Simulation summary

PET-OMat-S (machine-learned potential) gives cubic PtAl₇ [Fm-3m] a ΔH_f of -0.2 eV/atom. mBEEF gives hexagonal CuCo₅ [P-62m] a ΔH_f of 0.0 eV/atom. DFT-LDA gives trigonal Li₂TiF₆ [P-31m] (remark: doubtful: it includes the strain energy of another functional's geometry) a ΔH_f of -3.4 eV/atom. PET-MAD-S 1.6 (machine-learned potential) gives monoclinic Au₂HgSiSSe₃ [Cm] a ΔH_f of -0.2 eV/atom.